{"formula": "Ca3C3Se", "sg": "Cmmm", "xc": "r²SCAN", "a-axis hole mass mh,a [m_0]": 0.59, "m*h,b [m_0]": 0.98, "c-axis hole effective mass [m_0]": 3.6}
{"formula": "hexagonal CuLi2As", "sg": "P63/mmc", "xc": "r²SCAN", "unscreened Drude plasma energy [eV]": 2.14, "minimum Drude plasma frequency over polarization directions [eV]": 1.49, "position of the lowest plasmon resonance [eV]": 0.74, "optical transparency window width ΔE above the plasmon [eV]": 0.57, "solar absorptivity of the opaque material [%]": 69, "light transmittance τv of a 10 nm layer [%]": 48}
{"formula": "Ca3Sn2N2", "sg": "I4/mmm", "xc": "r²SCAN", "wavelength at the reflectance minimum [nm]": 530, "reflectance at the dip [%]": 31}
{"formula": "tetragonal FeK3Cl5", "sg": "I422", "xc": "r2SCAN+U+rVV10", "cell volume per atom [Å^3/atom]": 27}
{"formula": "triclinic C15H11NO3S", "sg": "P-1", "xc": "r2SCAN+rVV10", "valence-band separation Ev1 − Ev2 [eV]": 0.04}
{"formula": "tetragonal RhNiCaP2", "sg": "I4/mmm", "xc": "r²SCAN", "partial DOS of Ca 3d states at EF per eV and Ca atom": 0.12, "partial DOS of Ni 3d states at EF per eV and Ni atom": 0.29, "partial DOS of Rh 4d states at EF per eV and Rh atom": 0.28, "partial DOS of P 3p states at EF per eV and P atom": 0.20}
{"formula": "rhombohedral GaZnRu2Sc4", "sg": "R-3m", "xc": "r²SCAN", "minimum scandium–zinc bond distance d_min [Å]": 2.80, "minimum scandium–ruthenium bond distance d_min [Å]": 2.81, "minimum scandium–gallium bond distance d_min [Å]": 2.83}
{"formula": "Na4AgAuAs2", "sg": "C2/m", "xc": "r²SCAN", "n(As 4p) per atom summed over filled states": 4.4, "As 4p-band center vs. VBM (occupied states) [eV]": -1.71}
{"formula": "monoclinic ErNa3Cl6", "sg": "P21/c", "xc": "r2SCAN+rVV10", "mean Na Bader volume [Å3]": 9.5, "mean Er Bader volume [Å3]": 14.0, "mean Cl Bader volume [Å3]": 32.9}
{"formula": "tetragonal Bi5SnLa8", "sg": "I-4", "xc": "r2SCAN+rVV10", "site-resolved magnetic moment (Sn) [μB]": -0.05}
{"formula": "Ba2Sc2Ge2O", "sg": "I4/mmm", "xc": "r2SCAN+rVV10", "cell volume per atom [Å^3/atom]": 24}
{"formula": "monoclinic YTl2LiCl6", "sg": "P21/c", "xc": "r2SCAN+rVV10", "mean Li Bader volume [Å3]": 3.6, "mean Tl Bader volume [Å3]": 30.8, "mean Y Bader volume [Å3]": 13.6, "mean Cl Bader volume [Å3]": 30.4}
{"formula": "triclinic C13H12Br2N2OZn", "sg": "P-1", "xc": "r2SCAN+rVV10", "valence-band separation Ev1 − Ev2 [eV]": 0.01}
{"formula": "orthorhombic Ni4YGe", "sg": "Cmmm", "xc": "r²SCAN", "mean Y Bader volume [Å3]": 14.2, "mean Ni Bader volume [Å3]": 13.2, "mean Ge Bader volume [Å3]": 15.4}
{"formula": "monoclinic Ta3Zr2Si4", "sg": "P21/c", "xc": "r²SCAN", "cell volume per atom [Å^3/atom]": 16}
{"formula": "orthorhombic Sn2GaPt2RhY3", "sg": "Amm2", "xc": "r²SCAN", "shear modulus of elasticity [GPa]": 48.4, "E [GPa]": 128, "Poisson's ratio (μ)": 0.32, "mass density [g/cm^3]": 9.51, "bulk modulus [GPa]": 117, "Ranganathan–Ostoja-Starzewski anisotropy index": 0.77}